First-principles data

Task: estimate the HSE06 + spin-orbit coupling result for the junction between InAs and InₓAl₁₋ₓSb (x = 0.125), (001) orientation, at the in-plane lattice constant of In₀.₈₇₅Al₀.₁₂₅As.
Answer: barrier height for electrons going from the first layer to the second layer 1.28 eV, barrier height for holes going from the first layer to the second layer -0.359 eV, computed band gap Eg of the first layer 0.308 eV and computed band gap Eg of the second layer 1.23 eV

Q: What does r2SCAN+rVV10 give for tetragonal Cu₂ZnSiTe₄(103) grown on β-Ba₂TiO₄(010)?
A: The work of separation is 0.983 J m-2, the smallest cross-interface atomic separation is 1.62 Å and the dipole-induced potential shift at the interface is 2.36 eV.

Q: What does r2SCAN+rVV10 with HSE06 band edges give for the cubic SrF₂(111)/trigonal La₂O₃(0001) interface?
A: The barrier height for holes going from the film to the substrate is -3.06 eV and the barrier height for electrons going from the substrate to the film is 0.741 eV.

Q: What does DD-r2SCANH with spin-orbit coupling give for AlScYLaO₆ (space group P4₂, no. 77)?
A: The computed band gap is 7.03 eV.

Q: What does r2SCAN+rVV10 give for a Rh(001)/La₂SiO₅(100) stack?
A: The separation between the metal and substrate slabs is 2.28 Å.

Q: What does r2SCAN+rVV10 with HSE06 band edges give for the hexagonal MoSe₂(0001)/trigonal CaI₂(0001) interface?
A: The barrier height for holes going from the film to the substrate is 1.41 eV and the barrier height for electrons going from the substrate to the film is -1.47 eV.

Task: estimate the r2SCAN+rVV10 result for the AuIn₂(111)/monolayer antimonene junction.
Answer: unrelaxed work of separation W_sep 0.537 J m-2, sheet-to-surface distance 2.67 Å, contact work function 4.23 eV and ΔE_vac on adding the sheet -0.0398 eV

Q: What does r2SCAN+rVV10 with HSE06 band edges give for 1L-BiOI/1L-MoO₃ (remark: unreliable, as it has next to no gap; this method failed a lab check: barrier for holes)?
A: The barrier height for holes going from the bottom layer to the top layer is -2.28 eV.